Computed values

| Compound | Space group | Method | Volume [Å³ per atom] |
|---|---|---|---|
| ZnPbS2 | R3m, No. 160 | r2SCAN meta-GGA | 24 |